r2SCAN+rVV10 gives the P$\bar{4}$m2 AlInAs$_2$(100) [zincblende (110)]/P$\bar{4}$m2 InGaP$_2$(100) [zincblende (110)] interface a work of separation of 1.94 J/m², a shortest distance across of 2.36 Å and an interface dipole of -0.15 eV.

r2SCAN+rVV10 predicts that the Pm$\bar{3}$m HfRu(110)/Pnma GdGaO$_3$(001) interface has a shortest distance across of 2.03 Å and an interface dipole of 0.81 eV.

r2SCAN+rVV10 predicts that the Im$\bar{3}$m Fe(110)/P$\bar{3}$m1 Ge$_2$Sb$_2$Te$_5$(0001) interface (remark: this method failed a lab check: work of separation) has a work of separation of 1.52 J/m².

r2SCAN+rVV10 gives the P6$_3$/mmc Os(0001)/I4/mmm K$_2$HgO$_2$(110) interface (remark: this method failed a lab check: work of separation) a work of separation of 1.73 J/m².

hybrid DFT (HSE06) predicts that F$\bar{4}$3m GaP(100) with an I$\bar{4}$2d ZnSnP$_2$(100) overlayer, lattice match 2 (remark: not checked against measurements) has a valence offset (film less substrate) of 0.15 eV and a conduction offset (film less substrate) of -0.35 eV.

r2SCAN with HSE06 band edges predicts that Dy on top of AlN(000$\bar{1}$) (remark: this method failed its lab check; 4f levels left out) has an electron barrier of 2.02 eV and a hole barrier of 3.59 eV.

r2SCAN+rVV10 with HSE06 band edges gives P$\bar{4}$m2 CdZnTe$_2$(001) [zincblende (100)] with a Fm$\bar{3}$m RbH(100) overlayer a valence offset (film less substrate) of -1.03 eV and a conduction offset (film less substrate) of 1.34 eV.

DFT (r2SCAN) gives Be substituting for Ge or Si at the Si$_{0.5}$Ge$_{0.5}$/Si(110) heterointerface (2D concentration of 1.19×10¹⁴ atoms per cm²) (remark: the alloy is an ordered stand-in) a segregation energy (from the interior of Si) of -0.58 eV, a segregation energy (from the interior of Si0.5Ge0.5) of 0.08 eV and a partition energy (inside Si0.5Ge0.5 less inside Si) of -0.66 eV.

r2SCAN+rVV10 predicts that a Co(0001)/MoN(10$\bar{1}$1) stack has a spacing of 1.75 Å.

DFT (r2SCAN) gives ScAg$_4$ on top of H-terminated diamond(111) an interface energy of 0.03 J/m².

r2SCAN+rVV10 gives the C2/m Nb$_2$Se(001)/Cmcm Al$_2$TiO$_5$(011) interface (remark: this method failed a lab check: work of separation) a work of separation of 0.76 J/m².

r2SCAN+rVV10 gives the Fm$\bar{3}$m PbS(100)/I$\bar{4}$2m Ag$_2$BaGeS$_4$(001) interface a work of separation of 0.39 J/m², a shortest distance across of 2.81 Å and an interface dipole of -0.34 eV.

r2SCAN+rVV10 predicts that the Fm$\bar{3}$m ThN(100)/Pmc2$_1$ ScAlN$_2$(010) [wurtzite (10-10)] interface (remark: this method failed a lab check: work of separation) has a work of separation of 1.65 J/m².

HSE06 + SOC predicts that a MgSTe (Te content 37.5%)/Hg$_{0.625}$Mg$_{0.375}$S$_{0.75}$Se$_{0.25}$ heterostructure, strained to InP (001) has an electron barrier from the first layer into the second of -1.793 eV, a hole barrier from the first layer into the second of 0.438 eV, a calculated first layer's gap of 2.732 eV and a calculated second layer's gap of 1.378 eV.

r2SCAN+rVV10 with HSE06 band edges predicts that F$\bar{4}$3m GaAs(110) with a F$\bar{4}$3m GaP(110) overlayer has a valence offset (film less substrate) of -0.59 eV.

DFT (r2SCAN) gives NbGe$_2$ on top of GaSb(001) an interface energy of 1.30 J/m².

hybrid DFT (HSE06) gives Si→B substitution at the NiSi(212)/Si(001) junction interface (2D concentration of 1.69×10¹⁴ atoms per cm²) (remark: the contact is strongly strained; an idealized interface; the same calculation in r2SCAN failed its lab check) an energy relative to the main interface site (in place of Si, in the interior of Si) of 0.66 eV, an energy relative to the main interface site (in place of Si, in the third atomic layer of Si) of 0.05 eV, an energy relative to the main interface site (in place of Si, in the second atomic layer of Si) of 0.00 eV and an energy relative to the main interface site (in place of Si, in the interior of NiSi) of 1.11 eV.

r2SCAN+rVV10 predicts that P$\bar{4}$m2 Ga$_2$AsP(100) [zincblende (110)] with a Fd$\bar{3}$m Ge(110) overlayer (remark: not checked against measurements) has a valence offset (film less substrate) of 0.72 eV and a conduction offset (film less substrate) of -0.31 eV.

r2SCAN+rVV10 gives the Pm$\bar{3}$m HfRu(100)/R$\bar{3}$m Ba$_3$Nb$_2$O$_8$(01$\bar{1}$2) interface a shortest distance across of 2.05 Å and an interface dipole of 2.13 eV.

r2SCAN with HSE06 band edges gives Sc$_3$Si$_5$ on top of Si(001), with segregated Ga (remark: this method failed its lab check) an electron barrier of 0.07 eV and a hole barrier of 1.05 eV.

r2SCAN+rVV10 with HSE06 band edges predicts that Pmc2$_1$ AlGaN$_2$(100) [wurtzite (11-20)] with a F$\bar{4}$3m ZnS(110) overlayer has a valence offset (film less substrate) of 0.58 eV and a conduction offset (film less substrate) of -0.41 eV.

DFT (r2SCAN) gives Nb3In on diamond(110) an interface energy of 3.05 J/m².

r2SCAN+rVV10 with HSE06 band edges gives I$\bar{4}$2d ZnGeP$_2$(101) with an I$\bar{4}$2d ZnSiAs$_2$(101) overlayer, lattice match 2 (remark: not checked against measurements) a valence offset (film less substrate) of 0.29 eV and a conduction offset (film less substrate) of 0.12 eV.

DFT (r2SCAN) predicts that ZrGe on top of GaAs(110) has an interface energy of 0.20 J/m².

r2SCAN+rVV10 with dielectric-dependent hybrid r2SCAN band edges predicts that F$\bar{4}$3m InAs(110) with a F$\bar{4}$3m CdSe(110) overlayer (remark: this method missed its lab check) has a conduction offset (film less substrate) of 0.45 eV.

r2SCAN+rVV10 with HSE06 band edges gives Fd$\bar{3}$m La$_2$Sn$_2$O$_7$(100) with a P4/nmm SrTiN$_2$(001) overlayer a valence offset (film less substrate) of 1.71 eV and a conduction offset (film less substrate) of -0.82 eV.

HSE06 + SOC gives a Ge/In$_{0.4375}$Al$_{0.4375}$Ga$_{0.125}$P heterostructure, strained to Ge (110) a hole barrier from the first layer into the second of 1.282 eV, a calculated first layer's gap of 0.716 eV and a calculated second layer's gap of 2.187 eV.

DFT (r2SCAN) predicts that the Ti$_3$Hf/amorphous HfSiO$_4$ interface (remark: a learned potential made the glass) has a work function of the parted electrode of 3.472 eV and a unrelaxed work of separation of 3.321 J/m².

r2SCAN+rVV10 with HSE06 band edges gives the P$\bar{3}$m1 Ag$_2$F(01$\bar{1}$1)/F$\bar{4}$3m InSb(110) interface (remark: this method failed a lab check: a barrier's change between two metals on one substrate) an electron barrier of -0.36 eV and a hole barrier of 0.45 eV.

r2SCAN with HSE06 band edges predicts that the crystalline ZrN/amorphous ZrO$_2$ interface, with 4.5 O/nm² at the interface (remark: a learned potential made the glass; doubtful) has a hole barrier of 3.868 eV.

r2SCAN with HSE06 band edges predicts that Ir on AlP(001) (remark: this method failed a lab check: a barrier's change between two contacts on one III–V crystal; this method failed a lab check: a barrier's change between two nitrides or other such compounds on Si or Ge) has an electron barrier of 0.61 eV and a hole barrier of 1.65 eV.

r2SCAN+rVV10 gives the amorphous SiO$_2$/SiGe (Ge content 75%) (001) interface, slab 2 of 3 (remark: not checked against measurements) an electronic permittivity of the film along the normal of 2.09.